the aqueous cleavage of the In-N bond of In(OH)F(H2O)-NHIn(OH)2(H2O) (a cluster model of InN) by H2O2 (keeping its O-O bond), 3 further explicit waters, etchant at 1 mol/L, a path on which the metal first binds the new group by LC-ωPBE-D3(BJ)/SMD//B3LYP-D4 (remark: this method missed its lab check; includes the metal's uptake of water; the metal may hold too few waters; forms with a further bridge, which can be much lower, were left out) => G(reactant complex) − G(separated reactants) at 25 °C -27.8 kJ mol⁻¹, relative Gibbs energy of TS1 (In-O formation, 25 °C, separated reactants taken as zero) -15.0 kJ mol⁻¹, ΔG(INT) relative to isolated reactants (bond unbroken, new metal-bound group other than H₂O, T = 25 °C) -30.3 kJ mol⁻¹, free energy of the second transition state (In–N bond breaking and hydrogen transfer) with respect to the isolated reactants at 25 °C 38.1 kJ mol⁻¹, ΔG of the product complex vs. separated reactants (25 °C) -20.4 kJ mol⁻¹
aqueous-phase scission of the tungsten–oxygen bond in WO2(OH)-OWO2OH (a molecular model for WO3) by the HF2⁻ ion, 4 further explicit waters, etchant at 1 mol/L, a path on which the metal first binds the new group by ωB97M-V/C-PCM//B3LYP-D4 (remark: this method missed its lab check; includes the metal's uptake of water; the metal may hold too few waters; forms with a further bridge, which can be much lower, were left out) => G(reactant complex) − G(separated reactants) at 25 °C -114.4 kJ mol⁻¹, Gibbs energy of activation for TS1 measured from the separated reactants (W-F formation and H transfer, 25 °C) -94.6 kJ mol⁻¹, ΔG of the first intermediate (bond unbroken, new non-aqua ligand on the metal) vs. separated reactants at 25 °C -136.4 kJ mol⁻¹, G(TS2) − ΣG(isolated reactants) for the W–F bond-forming step at 25 °C -105.2 kJ mol⁻¹, second-intermediate free energy referenced to the free reactants (bond not yet broken, entering group other than water bonded to the metal, 25 °C) -163.7 kJ mol⁻¹, free energy of the H-transfer transition state TS3 relative to the isolated reactants at 25 °C -92.3 kJ mol⁻¹
aqueous cleavage of the Si-O bond of Si(OH)3-OB(OH)3⁻ (a cluster model of borosilicate glass) by OH⁻ with N(CH3)4⁺, 3 further explicit waters, etchant at 1 mol/L, its parts already together, associative path by r2SCAN-D4/SMD//B3LYP-D4 (remark: this method missed its lab check) => G(reactant complex) − G(separated reactants) at 25 °C -18.8 kJ mol⁻¹, Gibbs energy of activation for TS1 measured from the separated reactants (Si-O formation and H transfer, 25 °C) 49.9 kJ mol⁻¹, ΔG(INT) vs. separated reactants (adduct, 25 °C) 30.9 kJ mol⁻¹, free energy of the second transition state (Si–O bond breaking and hydrogen transfer) with respect to the isolated reactants at 25 °C 37.1 kJ mol⁻¹, ΔG of the product complex vs. separated reactants (25 °C) -13.1 kJ mol⁻¹
Ge–Ge bond scission in the Ge model cluster Ge(GeH3)(OH)F–GeH3 by F⁻(aq), 3 further explicit waters, etchant at 1 mol/L, associative path by ωB97M-V/C-PCM//B3LYP-D4 (remark: this method missed its lab check) => G(reactant complex) − G(separated reactants) at 25 °C 26.0 kJ mol⁻¹, relative Gibbs energy of TS1 (Ge-F formation, 25 °C, separated reactants taken as zero) 31.7 kJ mol⁻¹, Gibbs free energy of the first intermediate (adduct) relative to the separated reactants at 25 °C 10.7 kJ mol⁻¹, Gibbs energy of the second transition state relative to the separated reactants (Ge-O forms and Ge-Ge breaks, 25 °C) 116.5 kJ/mol, free energy of intermediate 2, with the bond cleaved and a new group on the centre, relative to the isolated reactants at 25 °C 90.4 kJ mol⁻¹, free energy of the H-transfer transition state TS3 relative to the isolated reactants at 25 °C 96.5 kJ mol⁻¹
the aqueous oxidation of the Si-Si bond of Si(SiH3)F2-SiH3 (a cluster model of silicon) by H2O2, 2 further explicit waters, etchant at 1 mol/L, multistep oxidation by PBE0-D3(BJ)/SMD//B3LYP-D4 (remark: this method missed its lab check) => G(reactant complex) − G(separated reactants) at 25 °C 22.3 kJ mol⁻¹, ΔG(INT) vs. separated reactants (adduct, 25 °C) 42.6 kJ mol⁻¹, Gibbs free energy of TS2 (Si–O bond formation, Si–Si and O–O bond cleavage, 2 H transfers) relative to the separated reactants at 25 °C 61.3 kJ mol⁻¹, ΔG of the product complex vs. separated reactants (25 °C) -500.3 kJ mol⁻¹
the aqueous cleavage of the Hf-O bond of Hf(OH)3-OZr(OH)3 (a cluster model of doped or mixed HfO2) by HF with H3O⁺, 3 further explicit waters, etchant at 1 mol/L, its parts already together, a path on which the metal first binds the new group by LC-ωPBE-D3(BJ)/SMD//B3LYP-D4 (remark: this method missed its lab check; includes the metal's uptake of water; the metal may hold too few waters; forms with a further bridge, which can be much lower, were left out) => G(reactant complex) − G(separated reactants) at 25 °C -154.9 kJ mol⁻¹, Gibbs free energy of TS2 (2 H transfers) relative to the separated reactants at 25 °C -144.8 kJ mol⁻¹, TS3 free energy vs. free reactants (Hf-O bond rupture, 25 °C) -131.6 kJ mol⁻¹
scission of the Si-N bond of Si(NHSiH3)2(NH2)-NHSiH3 (a Si3N4 model cluster) by H2PO4⁻ in aqueous solution, 3 further explicit waters, etchant at 1 mol/L, associative path by r2SCAN-D4/SMD//B3LYP-D4 (remark: this method missed its lab check) => G(reactant complex) − G(separated reactants) at 25 °C 10.1 kJ mol⁻¹, relative Gibbs energy of TS1 (Si-O formation, 25 °C, separated reactants taken as zero) 32.2 kJ mol⁻¹, Gibbs free energy of the first intermediate (adduct) relative to the separated reactants at 25 °C -6.2 kJ mol⁻¹, Gibbs free energy change from the isolated reactants to the second transition state (hydrogen transfer) at 25 °C -2.4 kJ mol⁻¹, free energy of intermediate 2 (an adduct) with respect to the isolated reactants at 25 °C 3.2 kJ mol⁻¹, TS3 free energy vs. free reactants (Si-N bond rupture, 25 °C) 11.7 kJ mol⁻¹
HF-mediated Hf–O bond scission in the HfO2 model cluster Hf(OH)3-OHf(OH)3 in water, no further explicit waters, etchant at 1 mol/L, a path on which the metal first binds the new group by ωB97M-V/C-PCM//B3LYP-D4 (remark: this method missed its lab check; includes the metal's uptake of water; the metal may hold too few waters; forms with a further bridge, which can be much lower, were left out) => G(reactant complex) − G(separated reactants) at 25 °C -13.7 kJ mol⁻¹, Gibbs energy of activation for TS1 measured from the separated reactants (Hf-F formation and H transfer, 25 °C) -11.7 kJ mol⁻¹, ΔG of the first intermediate (bond unbroken, new non-aqua ligand on the metal) vs. separated reactants at 25 °C -96.9 kJ mol⁻¹, Gibbs free energy change from the isolated reactants to the second transition state (hydrogen transfer) at 25 °C -24.2 kJ mol⁻¹, second-intermediate free energy referenced to the free reactants (bond not yet broken, entering group other than water bonded to the metal, 25 °C) -66.7 kJ mol⁻¹, ΔG of the product complex vs. separated reactants (25 °C) -4.1 kJ mol⁻¹
the aqueous cleavage of the Si-F bond of Si(OH)3-F by acid hydrolysis with H3O⁺, 2 further explicit waters, etchant at 1 mol/L, associative path by PBE0-D3(BJ)/SMD//B3LYP-D4 (remark: this method missed its lab check; probably too high, as the hydronium must stay beside the bond) => G(reactant complex) − G(separated reactants) at 25 °C 17.1 kJ mol⁻¹, relative Gibbs energy of TS1 (Si-O formation, 25 °C, separated reactants taken as zero) 57.2 kJ mol⁻¹, ΔG(INT) vs. separated reactants (adduct, 25 °C) 56.1 kJ mol⁻¹, ΔG(separated reactants → TS2) for Si–F bond cleavage with 2 transfers of H at 25 °C 88.6 kJ mol⁻¹, ΔG of the product complex vs. separated reactants (25 °C) 54.5 kJ mol⁻¹
the aqueous cleavage of the Si-N bond of Si(NHSiH3)(NH2)2-NH2 (a cluster model of silicon nitride) by H2PO4⁻, 3 further explicit waters, etchant at 1 mol/L, associative path by ωB97M-V/SMD//B3LYP-D4 (remark: this method missed its lab check) => G(reactant complex) − G(separated reactants) at 25 °C 13.7 kJ mol⁻¹, relative Gibbs energy of TS1 (Si-O formation, 25 °C, separated reactants taken as zero) 29.0 kJ mol⁻¹, ΔG(INT) vs. separated reactants (adduct, 25 °C) -20.9 kJ mol⁻¹, G(TS2) − G(separated reactants) for the Si–N bond-breaking step at 25 °C -14.6 kJ mol⁻¹, ΔG of the product complex vs. separated reactants (25 °C) -53.9 kJ mol⁻¹
the aqueous cleavage of the Si-N bond of Si(OH)3-N(CH3)SiH3 (a cluster model of SiCN) by HF, 3 further explicit waters, etchant at 1 mol/L, associative path by ωB97M-V/SMD//B3LYP-D4 (remark: this method missed its lab check) => G(reactant complex) − G(separated reactants) at 25 °C 24.6 kJ mol⁻¹, relative Gibbs energy of TS1 (Si-F formation, 25 °C, separated reactants taken as zero) 36.5 kJ mol⁻¹, ΔG(INT) vs. separated reactants (adduct, 25 °C) -20.3 kJ mol⁻¹, G(TS2) − G(separated reactants) for the Si–N bond-breaking step at 25 °C -10.0 kJ mol⁻¹, ΔG of the product complex vs. separated reactants (25 °C) -38.9 kJ mol⁻¹
Si–O bond cleavage in water of the SiON model cluster Si(NH2)(OH)2–OSiH3 by two equivalents of HF, 3 further explicit waters, etchant at 1 mol/L, its parts already together, associative path by LC-ωPBE-D3(BJ)/SMD//B3LYP-D4 (remark: this method missed its lab check) => G(reactant complex) − G(separated reactants) at 25 °C -6.0 kJ mol⁻¹, ΔG‡(TS1) relative to separated reactants (Si–F formation + 2 H transfers, 25 °C) 10.9 kJ mol⁻¹, Gibbs free energy of the first intermediate (adduct) relative to the separated reactants at 25 °C -38.5 kJ mol⁻¹, relative Gibbs energy of TS2 at 25 °C (forming Si–F bond, 3 H transfers, separated reactants = 0) 4.1 kJ mol⁻¹, free energy of intermediate 2 (an adduct) with respect to the isolated reactants at 25 °C -40.0 kJ mol⁻¹, relative free energy of TS3 (3 H transfers, 25 °C, isolated reactants = 0) -16.9 kJ mol⁻¹